* gaseous MoCp, name: (cyclopentadienyl)molybdenum: PBE0-D3(BJ)//ωB97X-D3(BJ) electronic energy of the S = 1/2 state with respect to the S = 5/2 state 0.37 eV, electronic energy of the quartet relative to the sextet 0.27 eV
* gaseous Mo(MeCp), name: (methylcyclopentadienyl)molybdenum: r2SCAN-D4//ωB97X-D3(BJ) electronic energy of the S = 1/2 state with respect to the S = 5/2 state 0.41 eV, electronic energy of the quartet relative to the sextet 0.24 eV
* gaseous Mo(iPrCp)H⁻, sextet, anion of: hydrido(isopropylcyclopentadienyl)molybdenum: r2SCAN-D4//ωB97X-D3(BJ) (remark: a ground state's spin is unsure) electronic energy of the S = 1/2 state with respect to the S = 5/2 state 0.39 eV, electronic energy of the quartet relative to the sextet 0.40 eV